Computed values

| Compound | System | Method | Remark | Charge state stable throughout the band gap of amorphous InGaZnO4 [e] |
|---|---|---|---|---|
| an O vacancy near the interface of amorphous SiO2 on amorphous InGaZnO4 (model 2) | 6.4 Å into the amorphous InGaZnO4 from interface 2, at a site bonded to 2 Ga + 1 In + 1 Zn | TASK | one site in one model; shallow levels aren't counted; includes a wider rearrangement of the stack; a lower structure may be missing | 2 |
| near-interface Sn_Ga plus H in an a-Al2O3/a-InGaZnO4 stack | z = 6.9 Å into amorphous InGaZnO4, with z = 0 at interface 1 | r²SCAN | one site in one model; shallow levels aren't counted; includes a wider rearrangement of the stack | 2 |